Simulation summary

| Compound | Space group | Case | Theory | Remark | Result |
|---|---|---|---|---|---|
| unsupported (111) nanosheet comprising 5 cationic layers of orthorhombic Pca21-HfO2 | - | polar c axis, coverage of 4 H2O per 45 Å² on each face | r²SCAN on r²SCAN+rVV10 geometries | not checked against measurements | energy of the crystal that it was cut from relative to the bulk monoclinic (P21/c) phase 61.7 meV per cation |
| the gas-phase dissociation Co(CO)2(NO)(PH3)⁻ → Co(CO)(NO)(PH3)⁻ + CO | - | - | ωB97M-V//ωB97X-D3(BJ) | not checked against measurements; spin-contaminated | dissociation energy at 0 K 0.99 eV |
| ZnSe | - | Ti incorporated on the Zn sublattice (Ti(Zn)) | r2SCAN | - | distance from the Ti atom to its nearest neighbour, Se (charge +1) 2.50 Å; displacement of the Ti atom from the lattice site (charge +1) 0.06 Å; distance from the Ti atom to its nearest neighbour, Se (charge 0) 2.56 Å; displacement of the Ti atom from the lattice site (charge 0) 0.04 Å |
| amorphous indium-zinc oxide with a cation ratio of In:Zn = 1:3 | - | - | r2SCAN | a learned potential made the glass | mean Bader charge of In 1.91 e; mean Bader charge of Zn 1.29 e; mean Bader charge of O -1.28 e |
| H2O2/NiAl(110), clean surface | - | coverage 1.08 per nm², reacted: split into 2 × OH (on Al and Ni), 1 O-O bond opened | rev-vdW-DF2 | the same calculation in r2SCAN+rVV10 missed its lab check; other products may be lower | reactive adsorption energy from the gas (negative if exothermic) -5.02 eV |
| gaseous SiCl2(NMe3)⁻ | - | doublet, in loosely held pieces, anion of: dichloro(trimethylamine)silicon | ωB97X-D3(BJ) | - | shortest Si-Cl distance 2.176 Å; Si-N distance 1.976 Å |
| Mo(110), with half a layer of O in threefold hollows (2×1) | - | Hf atom (bonded to 4 N, and to 2 O of the surface) of intact adsorbed Hf(NMe2)4, coverage 0.89 per nm² | r²SCAN on r²SCAN+rVV10 geometries | partly dissociated, with a bond stretched by over 18%; at best metastable, as a reacted form is lower | Bader charge of Hf (ground state) 2.45 e; Bader charge of Hf (with the core hole, counting its charge) 2.38 e; adsorbate's gain of Bader electrons with the core hole (which overstates the charge transfer) 0.76 |
| SiH4 adsorbed on GaAs(100)-(2×2), ending in As dimers with one H each | - | coverage 0.78 per nm², intact | r²SCAN+rVV10 | - | deformation energy of the surface 0.00 eV; deformation energy of the adsorbate 0.00 eV; interaction energy of the deformed adsorbate and surface -0.25 eV; nonlocal dispersion term of the adsorption energy -0.16 eV; zero-point energy change on adsorption 0.03 eV; highest harmonic wavenumber of the adsorbate 2240 cm-1 |
| Pca2₁ ZrO2 with 6.25% Ti on the cation sites | - | biaxially strained (+1%) (001) film, single Zr30Ti2O64 SQS, coherent polarization reversal through the tetragonal structure | r²SCAN+rVV10 | the tetragonal structure is distorted | mean travel of the anions relative to the cations 0.522 Å; effective charge of an anion over its travel -1.93 e |
| Pca2₁ HfO2 with 12.5% Sm on cation sites, compensated by vacancies on 3.12% of O sites | - | zero external stress, one Hf28Sm4O62 SQS supercell, one domain, index 1 for the long axis and 3 for the polar axis, pointing along P relative to fluorite | LDA | not checked against measurements | elastic constant C44 77 GPa; elastic constant C55 64 GPa; elastic constant C66 104 GPa |
| amorphous form of In2O3 | - | In atom (bonded to 6 O at 2.06 to 2.38 Å), pristine structure from quench run 3 | LAK on r²SCAN geometries | such values missed their lab check, which had only other elements; a learned potential made the glass | quadrupole coupling C_Q of ¹¹⁵In 272 MHz |
| amorphous multicomponent oxide with In, Ga and Zn cations in a mole ratio of 1:1:4 | - | O atom (bonded to 1 In and 3 Zn; 3.40 Å from the defect) at an O vacancy (charge 0; the missing O was bonded to 1 In, 1 Ga and 1 Zn; nearest metals Ga at 1.4 Å, In at 1.8 Å, Zn at 2.5 Å, In at 3.5 Å and In at 3.5 Å) | LAK on r²SCAN geometries | such values missed their lab check; a learned potential made the glass | quadrupole coupling C_Q of ¹⁷O 2.95 MHz |
| Lu3Ni7B2 | P63/mmc | r2SCAN structure | HSE06 + Boltzmann transport with a constant mean free path | the same calculation in r2SCAN missed its lab check | apparent carrier density from the size of the mean Hall coefficient at 295 K 1.74 ×10²² cm⁻³; Hall mobility at 295 K per nm of mean free path 1.84 cm²/(V s) |
| amorphous MoO3, OH coverage 4.1 nm⁻² (native MoOx model) | - | reaction Hf(NO3)4 → Hf(NO3)3* + NO3*, 1.46 nm² periodic slab model | r²SCAN+rVV10 | an unconfirmed saddle; one patch of a glass that a learned potential made | Bader charge of the reacting Mo atom at the transition state 2.86 e; Bader charge of the reacting Hf atom at the transition state 2.71 e |
| hydroxylated (0001) surface of α-Al2O3 (15.3 bridging OH per nm²) after OH-to-Br exchange of 5.1 per nm² | - | removal of one surface atom as AlBr3(g), in-plane supercell area: 1.37 nm2 | HSE06//r²SCAN+rVV10 | not checked against measurements; a rebuilt layer, which a real surface needn't reach; an upper bound | removal energy (at the easiest site found, with any ligands taken from the surface) 2.38 eV |
| amorphous In-Ga-Zn oxide (In:Ga:Zn = 1:4:1) | - | Ga atom (with a share of the trapped electrons; neighbours O at 1.84, 1.85 and 1.97 Å; nearest metal Ga at 2.46 Å; 1.34 Å from the defect) at an O vacancy (charge 0; the missing O was bonded to 1 In and 2 Ga; nearest metals Ga at 1.3 Å, Ga at 1.6 Å, In at 2.2 Å, In at 3.4 Å and Ga at 3.4 Å) | r²SCAN ΔSCF | not checked against measurements; a learned potential made the glass | core-level Ga 2p binding-energy shift (relative to its element's mean in the defect-free film) -0.41 eV |